Computed values

| compound | symmetry | system | functional | result |
|---|---|---|---|---|
| cubic Na₃TaTe₄ | #217 | compare: mixture | RPBE | volume in RPBE 35.03 Å³ per atom; formation energy in RPBE -0.633 eV per atom |
| orthorhombic Cs₂CdZrSe₄ | #70 | - | r2SCAN meta-GGA | density 3.00 g/cm³; energy above competing phases 113 meV/atom; cohesive energy 3.59 eV/atom |
| hexagonal Ba₂AgPH₂ | #194 | - | r2SCAN meta-GGA | formation energy -0.7 eV per atom |
| hexagonal Nb₃S₄ | #176 | - | r²SCAN+rVV10 | magnetic moment 0.0 μB per atom |